Calculated properties

h-BN (P63/mmc), O on N's site next to O on N's site, at the measured lattice, charge -1, spin 1/2, about C1 symmetry, nucleus: B with 1 O at 1.40 Å and 2 N at 1.46 to 1.50 Å, 2.14 Å from the atom with the most spin; r²SCAN on HSE06 geometries (remark: in a test radical the isotropic part was over 25% off the all-electron value); isotropic ¹¹B hyperfine coupling constant 10.2 MHz; b(¹¹B) (A∥ = a + 2b) 6.92 MHz